Calculated properties

formula; symmetry; system; theory; remark; result
PbSiGe2; P-4m2; +2.4% uniaxial strain along [100]; LDA; doubtful; DOS within ~0.2 eV of E_F 0.049 states/eV per atom
La2GeBr2; -; 2D sheet, +0.8% biaxial strain in its plane; r2SCAN; -; valence band maximum below the vacuum level 4.90 eV
ordered Sc0.4In0.4Ga0.2N; R3m; +1% biaxial strain in the (0001) plane; PBEsol; -; theoretical energy gap 1.03 eV
ordered CdS0.25Se0.25Te0.5; Pm; at 2 GPa; HSE06@PBE; -; theoretical direct band gap 0.827 eV
NbCrCN; P3m1; +3% biaxial strain in the (11-20) plane; r2SCAN; -; theoretical energy gap 0.00 eV
Al3BSb4; P-43m; -; PBEsol; doubtful: the gap is so narrow that the bands may be crossed or inverted; theoretical direct band gap 0.605 eV
ordered In0.5Ga0.5Se0.5Te0.5; R3m; -3% biaxial strain in the (0001) plane; B3LYP; doubtful: the step to a band edge, which was taken from another method's bands, may not hold here; theoretical energy gap 0.95 eV
HfGeTi2O8; Pmm2; -1% biaxial strain in the (001) plane; rev-vdW-DF2; -; hole effective mass (harmonic mean over directions) 2.136 m_0